Computed values

orthorhombic AlBP$_2$ in Pmn2$_1$, orthorhombic, uniaxial strain ε = +1.6% along [001] by DFT-LDA => energy relative to the unstrained cell 2.559 meV/atom, uniaxial stress, positive in tension 3.368 GPa